DFT results

compound; space group; system; theory; remark; total magnetization of the cell [μ_B]; largest single-site spin moment (m_max) [μ_B]
YCd2BiO6; R3, no. 146; neutral vacant Bi site, simulation box of 40 atoms; DFT (r2SCAN); -; 5; 0.833
LiHSe; Cc; neutral Li vacancy, 72-atom cell; DFT (r2SCAN); doubtful: the moment doesn't fit the electron count, so bands are partly filled on this k-mesh; 0.745; 0.132